Simulation summary

crystal & system & method & remark & q_Bader(Ga) [e] & Σq_Bader over the ligands [e] & outward shift of the Ga atom [Å] & minimum Ga-surface bond length [Å] & Nb(Ga–surface), remaining \\
\hline
fivefold-coordinated site on GaF₃(01-12) & top Ga atom (originally bonded to 5 F) carrying 3 CH3 (the surface has 3 F fewer), periodic surface cell, 2.01 nm² in area & r²SCAN+rVV10 & a state may be metastable & 1.45 & -0.96 & 2.92 & 1.97 & 1 \\
fluorinated (010)-oriented beta-phase Ga₂O₃, fluorine areal density 11.6×10¹⁴ cm⁻² & top Ga atom (originally bonded to 3 F and 2 O) carrying 2 CO, periodic surface cell, 1.37 nm² in area & r²SCAN+rVV10 & a state may be metastable; the surface is metastable, as it has a lower form & 2.01 & 0.16 & 0.15 & 1.86 & 4 \\